HSEsol run on KAg4I5 (P3m1) finished: computed least direct gap = 2.02 eV, density = 5.10 g/cm³, energy above competing phases = 35 meV/atom
r2SCAN run on Ag2RhO2(AsO4) (P-1) finished: formation energy = -0.74 eV/atom